## Ir3Cr on amorphous SiO2
r2SCAN meta-GGA results
remark: a learned potential made the glass
effective work function: 4.64 eV
work function of the parted electrode: 4.94 eV
unrelaxed work of separation: 0.805 J/m²